First-principles data

Formula; Symmetry; Functional; Result
nickel nitride (Ni8N); Fm-3m, #225; r2SCAN meta-GGA; net magnetic moment 0.39 μB/atom
scandium uranium oxide (ScU3O10); P-1, #2; r²SCAN+U; formation energy -3.40 eV/atom
manganese chromium iridium oxide (MnCr2IrO8); Cmmm, #65; r²SCAN+U; "mean Bader charge (Mn) 2.05 e; mean Bader charge (Cr) 2.03 e; mean Bader charge (Ir) 2.06 e; mean Bader charge (O) -1.02 e"
TeSe2O6; R3; GW (G0W0@r²SCAN); "computed least direct gap 2.73 eV; quasiparticle weight at valence top 0.76; quasiparticle weight at conduction bottom 0.79; computed band gap with spin-orbit coupling 2.43 eV; computed least direct gap with spin-orbit coupling 2.45 eV"